Sr2CuPdO4 (strontium copper palladium oxide) [P21/m]
functional: r²SCAN+rVV10
largest atomic magnetic moment: 0.51 μ_B
net magnetization: 0.00 T
energetic preference for ferromagnetism over the lowest-lying alternative ordering: -102 meV per magnetic atom